## unmodified copper (110), ordered monolayer of the phosphonic acid C18H39O3P (R-PO(OH)2 → RPO3H* + ½ H2, R = octadecyl), coverage 3.72 molecules nm⁻², 1 per surface cell
r2SCAN+rVV10 on rev-vdW-DF2 geometries results
remark: not checked against measurements
bare-substrate work function: 4.55 eV